Relaxed structures from a DFT study of H2 adsorbed on Al-terminated RuAl(100) precovered with 22.3 O per nm²

They can include metastable forms and reference structures, such as a clean host or a free molecule. Learned potentials proposed many of the starting structures, and made any amorphous part.

A slab (Al48H2O24Ru36), relaxed in rev-vdW-DF2 with the first 48 atoms held:
110
Lattice="10.7907 0 0 -4.1503 9.9606 0 0 0 27.5" pbc="T T F"
Al 0 0 6
Al 4.15 0.83 6
Al 8.3 1.66 6
Al 1.66 2.49 6
Al 5.81 3.32 6
Al -0.83 4.15 6
Al 3.32 4.98 6
Al 7.471 5.81 6
Al 0.83 6.64 6
Al 4.98 7.471 6
Al -1.66 8.3 6
Al 2.49 9.131 6
Ru 2.075 0.415 7.496
Ru 6.225 1.245 7.496
Ru -0.415 2.075 7.496
Ru 3.735 2.905 7.496
Ru 7.886 3.735 7.496
Ru 1.245 4.565 7.496
Ru 5.395 5.395 7.496
Ru -1.245 6.225 7.496
Ru 2.905 7.056 7.496
Ru 7.055 7.886 7.496
Ru 0.415 8.716 7.496
Ru 4.565 9.546 7.496
Al 0 0 8.993
Al 4.15 0.83 8.993
Al 8.3 1.66 8.993
Al 1.66 2.49 8.993
Al 5.81 3.32 8.993
Al -0.83 4.15 8.993
Al 3.32 4.98 8.993
Al 7.471 5.81 8.993
Al 0.83 6.64 8.993
Al 4.98 7.471 8.993
Al -1.66 8.3 8.993
Al 2.49 9.131 8.993
Ru 2.075 0.415 10.489
Ru 6.225 1.245 10.489
Ru -0.415 2.075 10.489
Ru 3.735 2.905 10.489
Ru 7.886 3.735 10.489
Ru 1.245 4.565 10.489
Ru 5.395 5.395 10.489
Ru -1.245 6.225 10.489
Ru 2.905 7.056 10.489
Ru 7.055 7.886 10.489
Ru 0.415 8.716 10.489
Ru 4.565 9.546 10.489
Al 0 0 11.923
Al 4.15 0.83 11.923
Al 8.301 1.66 11.923
Al 1.66 2.49 11.923
Al 5.811 3.32 11.923
Al -0.83 4.15 11.923
Al 3.32 4.98 11.923
Al 7.471 5.811 11.923
Al 0.83 6.641 11.923
Al 4.98 7.471 11.923
Al -1.66 8.3 11.923
Al 2.49 9.131 11.923
Ru 2.075 0.414 13.425
Ru 6.226 1.245 13.424
Ru -0.415 2.075 13.424
Ru 3.735 2.905 13.423
Ru 7.886 3.735 13.424
Ru 1.245 4.566 13.424
Ru 5.395 5.395 13.423
Ru -1.245 6.226 13.424
Ru 2.905 7.055 13.424
Ru 7.056 7.886 13.425
Ru 0.415 8.715 13.424
Ru 4.565 9.546 13.424
O 5.396 0 14.882
O 9.546 0.83 14.883
O 2.905 1.661 14.882
O 7.056 2.49 14.883
O 0.415 3.321 14.882
O 4.565 4.15 14.882
O -2.075 4.979 14.882
O 2.075 5.81 14.883
O 6.225 6.64 14.882
O -0.416 7.471 14.883
O 3.734 8.301 14.882
O -2.905 9.131 14.884
Al 0 0 16.038
Al 4.151 0.831 16.033
Al 8.301 1.66 16.035
Al 1.661 2.491 16.033
Al 5.81 3.32 16.034
Al -0.83 4.15 16.035
Al 3.32 4.98 16.034
Al 7.47 5.809 16.033
Al 0.83 6.641 16.035
Al 4.979 7.47 16.033
Al -1.66 8.301 16.038
Al 2.49 9.131 16.035
O 7.47 0.415 16.791
O 0.83 1.248 16.79
O 4.98 2.075 16.79
O 9.13 2.905 16.791
O 2.491 3.735 16.79
O 6.64 4.565 16.79
O 0.001 5.395 16.791
O 4.151 6.225 16.79
O -2.49 7.053 16.79
O 1.661 7.885 16.791
O 5.808 8.715 16.79
O -0.828 9.546 16.79
H -3.107 8.829 19.306
H -2.689 9.454 19.294

A slab (Al48H2O24Ru36), relaxed in rev-vdW-DF2 with the first 48 atoms held:
110
Lattice="10.7907 0 0 -4.1503 9.9606 0 0 0 27.5" pbc="T T F"
Al 0 0 6
Al 4.15 0.83 6
Al 8.3 1.66 6
Al 1.66 2.49 6
Al 5.81 3.32 6
Al -0.83 4.15 6
Al 3.32 4.98 6
Al 7.471 5.81 6
Al 0.83 6.64 6
Al 4.98 7.471 6
Al -1.66 8.3 6
Al 2.49 9.131 6
Ru 2.075 0.415 7.496
Ru 6.225 1.245 7.496
Ru -0.415 2.075 7.496
Ru 3.735 2.905 7.496
Ru 7.886 3.735 7.496
Ru 1.245 4.565 7.496
Ru 5.395 5.395 7.496
Ru -1.245 6.225 7.496
Ru 2.905 7.056 7.496
Ru 7.055 7.886 7.496
Ru 0.415 8.716 7.496
Ru 4.565 9.546 7.496
Al 0 0 8.993
Al 4.15 0.83 8.993
Al 8.3 1.66 8.993
Al 1.66 2.49 8.993
Al 5.81 3.32 8.993
Al -0.83 4.15 8.993
Al 3.32 4.98 8.993
Al 7.471 5.81 8.993
Al 0.83 6.64 8.993
Al 4.98 7.471 8.993
Al -1.66 8.3 8.993
Al 2.49 9.131 8.993
Ru 2.075 0.415 10.489
Ru 6.225 1.245 10.489
Ru -0.415 2.075 10.489
Ru 3.735 2.905 10.489
Ru 7.886 3.735 10.489
Ru 1.245 4.565 10.489
Ru 5.395 5.395 10.489
Ru -1.245 6.225 10.489
Ru 2.905 7.056 10.489
Ru 7.055 7.886 10.489
Ru 0.415 8.716 10.489
Ru 4.565 9.546 10.489
Al 0 0 11.923
Al 4.15 0.83 11.923
Al 8.3 1.66 11.923
Al 1.66 2.49 11.923
Al 5.81 3.32 11.923
Al -0.83 4.15 11.923
Al 3.32 4.98 11.923
Al 7.47 5.81 11.923
Al 0.83 6.641 11.923
Al 4.98 7.471 11.923
Al -1.66 8.301 11.923
Al 2.49 9.131 11.923
Ru 2.075 0.415 13.424
Ru 6.225 1.244 13.424
Ru -0.415 2.075 13.424
Ru 3.735 2.905 13.424
Ru 7.886 3.736 13.423
Ru 1.245 4.565 13.424
Ru 5.395 5.396 13.424
Ru -1.245 6.225 13.423
Ru 2.905 7.056 13.424
Ru 7.055 7.886 13.424
Ru 0.415 8.716 13.425
Ru 4.565 9.545 13.424
O 5.395 0 14.884
O 9.546 0.83 14.882
O 2.906 1.66 14.883
O 7.056 2.49 14.882
O 0.415 3.32 14.882
O 4.565 4.151 14.882
O -2.075 4.98 14.882
O 2.075 5.81 14.882
O 6.225 6.641 14.882
O -0.415 7.47 14.882
O 3.735 8.301 14.883
O -2.906 9.131 14.882
Al 0 0 16.035
Al 4.151 0.83 16.038
Al 8.301 1.661 16.033
Al 1.66 2.49 16.035
Al 5.811 3.321 16.033
Al -0.83 4.15 16.034
Al 3.32 4.98 16.035
Al 7.47 5.81 16.034
Al 0.83 6.639 16.033
Al 4.98 7.471 16.035
Al -1.661 8.3 16.033
Al 2.49 9.131 16.038
O 7.472 0.416 16.79
O 0.83 1.246 16.791
O 4.98 2.078 16.79
O 9.13 2.905 16.79
O 2.489 3.736 16.791
O 6.641 4.565 16.79
O -0.001 5.396 16.79
O 4.151 6.225 16.791
O -2.49 7.055 16.79
O 1.66 7.883 16.79
O 5.811 8.715 16.791
O -0.832 9.545 16.79
H 5.61 0.331 19.29
H 1.043 9.667 19.306

A slab (Al48H2O24Ru36), relaxed in rev-vdW-DF2 with the first 48 atoms held:
110
Lattice="10.7907 0 0 -4.1503 9.9606 0 0 0 27.5" pbc="T T F"
Al 0 0 6
Al 4.15 0.83 6
Al 8.3 1.66 6
Al 1.66 2.49 6
Al 5.81 3.32 6
Al -0.83 4.15 6
Al 3.32 4.98 6
Al 7.471 5.81 6
Al 0.83 6.64 6
Al 4.98 7.471 6
Al -1.66 8.3 6
Al 2.49 9.131 6
Ru 2.075 0.415 7.496
Ru 6.225 1.245 7.496
Ru -0.415 2.075 7.496
Ru 3.735 2.905 7.496
Ru 7.886 3.735 7.496
Ru 1.245 4.565 7.496
Ru 5.395 5.395 7.496
Ru -1.245 6.225 7.496
Ru 2.905 7.056 7.496
Ru 7.055 7.886 7.496
Ru 0.415 8.716 7.496
Ru 4.565 9.546 7.496
Al 0 0 8.993
Al 4.15 0.83 8.993
Al 8.3 1.66 8.993
Al 1.66 2.49 8.993
Al 5.81 3.32 8.993
Al -0.83 4.15 8.993
Al 3.32 4.98 8.993
Al 7.471 5.81 8.993
Al 0.83 6.64 8.993
Al 4.98 7.471 8.993
Al -1.66 8.3 8.993
Al 2.49 9.131 8.993
Ru 2.075 0.415 10.489
Ru 6.225 1.245 10.489
Ru -0.415 2.075 10.489
Ru 3.735 2.905 10.489
Ru 7.886 3.735 10.489
Ru 1.245 4.565 10.489
Ru 5.395 5.395 10.489
Ru -1.245 6.225 10.489
Ru 2.905 7.056 10.489
Ru 7.055 7.886 10.489
Ru 0.415 8.716 10.489
Ru 4.565 9.546 10.489
Al 0 0 11.923
Al 4.15 0.83 11.923
Al 8.301 1.66 11.923
Al 1.66 2.49 11.923
Al 5.81 3.32 11.923
Al -0.83 4.15 11.923
Al 3.32 4.981 11.923
Al 7.47 5.81 11.923
Al 0.83 6.64 11.923
Al 4.98 7.471 11.923
Al -1.66 8.3 11.923
Al 2.49 9.13 11.923
Ru 2.075 0.415 13.423
Ru 6.225 1.245 13.424
Ru -0.415 2.075 13.424
Ru 3.735 2.905 13.423
Ru 7.886 3.736 13.424
Ru 1.245 4.565 13.424
Ru 5.396 5.396 13.425
Ru -1.245 6.225 13.424
Ru 2.905 7.056 13.424
Ru 7.055 7.885 13.425
Ru 0.415 8.716 13.424
Ru 4.565 9.545 13.424
O 5.396 0 14.883
O 9.545 0.831 14.882
O 2.905 1.66 14.882
O 7.056 2.489 14.882
O 0.415 3.32 14.883
O 4.565 4.15 14.882
O -2.076 4.981 14.883
O 2.074 5.81 14.882
O 6.225 6.64 14.884
O -0.414 7.47 14.882
O 3.736 8.3 14.883
O -2.905 9.131 14.882
Al 0 0.001 16.033
Al 4.15 0.83 16.034
Al 8.301 1.66 16.035
Al 1.66 2.49 16.035
Al 5.81 3.319 16.033
Al -0.83 4.15 16.035
Al 3.32 4.98 16.033
Al 7.47 5.811 16.038
Al 0.83 6.64 16.035
Al 4.981 7.47 16.038
Al -1.659 8.301 16.033
Al 2.49 9.13 16.035
O 7.47 0.415 16.791
O 0.831 1.245 16.791
O 4.98 2.075 16.79
O 9.131 2.905 16.791
O 2.49 3.735 16.791
O 6.641 4.563 16.79
O 0.001 5.395 16.791
O 4.148 6.224 16.79
O -2.488 7.056 16.79
O 1.66 7.886 16.791
O 5.811 8.718 16.79
O -0.83 9.546 16.79
H 6.035 6.324 19.306
H 6.451 6.95 19.3
